DFT (PBEsol) gives Al2SnSe (space group I-42d) (+1% biaxial strain in the (110) plane) a volume of 27.0 Å³/atom.